When CsMn2SnCl8 (space group P-3) is calculated with r²SCAN+U+rVV10, the magnetic polarization J is 0.31 T.
We ran DFT (r2SCAN) on MgHf$_{2}$Pt$_{3}$ (space group Imma) and found that its Im ε$_{inter}$ at ħω = 0.5 eV is 88, its Im ε$_{inter}$ at ħω = 0.75 eV is 59, its Im ε$_{inter}$ at ħω = 1 eV is 31, its Im ε$_{inter}$ at ħω = 1.25 eV is 20, its Im ε$_{inter}$ at ħω = 1.5 eV is 14 and its Im ε$_{inter}$ at ħω = 2 eV is 8.8.
We ran DFT (r2SCAN) on Pd$_{3}$Se (space group Immm) and found that its d$_{NN}$(Pd–Se) is 2.54 angstrom.
We ran DFT (r2SCAN) on La$_{2}$Pt$_{4}$As$_{3}$P (space group P$\bar{4}$m2) and found that its V$_{zz}$ at the La nucleus is -4.67 ×10²¹ V/m², its electric field gradient asymmetry η at the lanthanum nucleus is 0.05, its absolute value of the nuclear quadrupole coupling constant of lanthanum is 23.3 MHz, its La NQR frequency ν$_{NQR}$ (highest line) is 4.98 MHz, its V$_{zz}$ at the P nucleus is -2.57 ×10²¹ V/m² and its electric field gradient asymmetry η at the phosphorus nucleus is 0.00.
We ran DFT (r2SCAN) on lead(II) titanate (space group R$\bar{3}$c) and found that its electron density-of-states effective mass is 6.3 mₑ, its conduction-band effective DOS at room temperature is 3.9e+20 cm⁻³, its gap to the next-higher conduction band is 0.00 eV, its effective mass of a hole (m*$_{h}$) is 0.53 mₑ, its density of states effective mass of holes is 1.2 mₑ and its effective density of states at the valence band edge at room temperature is 3.3e+19 cm⁻³.
When RbBiSe$_{2}$ (space group R$\bar{3}$m) is calculated with r²SCAN+rVV10 shifted to the HSE06 gap, the refractive index in the long-wavelength limit is 2.93, the electronic contribution to the dielectric constant is 8.58, the RI at 589 nm is 3.49, the static electronic birefringence is 0.308, the birefringence at 589 nm is 0.565 and the E$_{onset}$ (direct absorption, α = 1/μm) is 2.26 eV.
When C3H9NO3S (space group P212121) is calculated with r²SCAN+rVV10, the electron density-of-states effective mass is 3.3 mₑ, the conduction-band effective DOS at room temperature is 1.5e+20 cm⁻³, the gap to the next-higher conduction band is 0.00 eV, the effective mass of a hole (m*$_{h}$) is 7.7 mₑ, the density of states effective mass of holes is 14 mₑ and the effective density of states at the valence band edge at room temperature is 1.4e+21 cm⁻³.
When Sr11P10 (space group I4/mmm) is calculated with r²SCAN+rVV10, the phosphorus 3p occupation number per atom is 4.5 and the band center ε_3p − E$_{F}$ of occupied P states is -2.07 eV.
When BiScRuO$_{6}$ (space group P$\bar{3}$1c) is calculated with DFT (r2SCAN), the bismuth 6s occupation number per atom is 1.6, the band center ε_6s − E$_{F}$ of occupied Bi states is -8.69 eV, the bismuth 6p occupation number per atom is 1.1, the band center ε_6p − E$_{F}$ of occupied Bi states is -4.77 eV, the scandium 3d occupation number per atom is 1.2 and the band center ε_3d − E$_{F}$ of occupied Sc states is -3.57 eV.
When the 119Sn Mössbauer spectrum of Pd2Au3Sn2 (space group C2/m) is calculated with DFT (r2SCAN), the Sn isomer shift δ (vs. CaSnO$_{3}$ or SnO$_{2}$) is 2.01 mm/s, the Sn Mössbauer ΔE$_{Q}$ is 1.01 mm/s, the V$_{zz}$ at the Sn nucleus is -12.1 ×10²¹ V/m² and the electric field gradient asymmetry η at the tin nucleus is 0.23.
We ran DFT (r2SCAN) on M'-type dysprosium orthotantalate (remark: 4f levels left out) and found that its E$_{hull}$ is 0.0 meV/atom, its ρ$_{calc}$ is 9.24 g cm⁻³ and its ΔE$_{f}$ with SOC is -3.568 eV/atom.
When C$_{16}$H$_{17}$AlBrNS (space group P$\bar{1}$) is calculated with hybrid DFT (HSE06), the computed electronic band gap is 3.44 eV.
We ran r²SCAN+rVV10 on C$_{10}$H$_{13}$BiI$_{2}$O$_{2}$ (space group C2/c) and found that its ΔH$_{f}$ is -0.19 eV/atom.
We ran hybrid DFT (HSE06) on NaBiWO$_{4}$(SeO$_{4}$) (space group I$\bar{4}$) and found that its computed smallest direct band-gap energy E$_{g}$,dir is 5.14 eV, its computed band gap in the presence of spin-orbit coupling is 4.22 eV and its computed minimum vertical band gap in the presence of SOC is 4.36 eV.
When Pt$_{3}$Te$_{2}$ (space group C2/c) is calculated with DFT (r2SCAN), the Pt 5d partial density of states at the Fermi level per eV per Pt atom is 0.35, the Te 5s partial density of states at the Fermi level per eV per Te atom is 0.044 and the Te 5p partial density of states at the Fermi level per eV per Te atom is 0.33.
We ran DFT (r2SCAN) on V$_{6}$Mo$_{5}$Rh (space group Immm) and found that its vanadium 3d occupation number per atom is 3.8, its band center ε_3d − E$_{F}$ of occupied V states is -1.89 eV, its molybdenum 4d occupation number per atom is 5.4, its band center ε_4d − E$_{F}$ of occupied Mo states is -2.33 eV, its rhodium 4d occupation number per atom is 8.2 and its band center ε_4d − E$_{F}$ of occupied Rh states is -3.53 eV.